η-Cr3Nb3C, compare: mixture | LDA against the same mixture relaxed again | formation energy with respect to competing phases (LDA): 30 meV atom⁻¹
Li8Ag5 (I-43m), compare: mixture | LDA against the same mixture relaxed again | formation energy with respect to competing phases (LDA): -6 meV atom⁻¹